Calculated properties

## orthorhombic MnPd2 (Pnma), +1% uniaxial strain along [001]
DFT-PBEsol results
magnetic moment: 0.0 μ_B/atom

## Rb2KCrF6 (Fm-3m), on the lattice of Rb2AgCrF6
DFT-r2SCAN results
magnetic moment: 0.3 μ_B/atom

## Mn3AuZn2 (Cmmm)
DFT-PBEsol results
magnetic moment: 1.6 μ_B/atom

## L12 Fe3Ga, +3% uniaxial strain along [001]
DFT-PBE results
magnetic moment: 1.7 μ_B/atom